InNb2Ta (Cmmm) by r2SCAN → number of electrons in occupied 5p states per In atom 2.2, centre of gravity of the occupied In 5p states with respect to the Fermi energy -3.51 eV
B3KO9Zn4 (P2/c) by r2SCAN → number of electrons in occupied 2p states per O atom 5.2, occupied O 2p band center relative to the valence band maximum -3.28 eV
Cu2O6TeZn (C2/c) by r2SCAN+U → number of electrons in occupied 5p states per Te atom 1.2, occupied Te 5p band center relative to the valence band maximum -5.77 eV, number of electrons in occupied 2p states per O atom 5.1, occupied O 2p band center relative to the valence band maximum -3.06 eV
AuLa6Pt5 (C2/m) by r2SCAN → number of electrons in occupied 5d states per Au atom 9.6, centre of gravity of the occupied Au 5d states with respect to the Fermi energy -5.22 eV
Ba6OS2Se3 (C2/m) by r2SCAN+rVV10 → number of electrons in occupied 3p states per S atom 5.4, occupied S 3p band center relative to the valence band maximum -1.15 eV
AcCoH6 (R-3m) by r2SCAN → number of electrons in occupied 1s states per H atom 1.1, occupied H 1s band center relative to the valence band maximum -2.72 eV
AlB2Ir5La2 (P4/mbm) by r2SCAN → number of electrons in occupied 3p states per Al atom 2.3, centre of gravity of the occupied Al 3p states with respect to the Fermi energy -3.69 eV, number of electrons in occupied 2p states per B atom 2.5, centre of gravity of the occupied B 2p states with respect to the Fermi energy -4.92 eV
GdKO12P4 (P2_1) by r2SCAN → number of electrons in occupied 3p states per P atom 1.1, occupied P 3p band center relative to the valence band maximum -5.70 eV, number of electrons in occupied 2p states per O atom 5.0, occupied O 2p band center relative to the valence band maximum -2.85 eV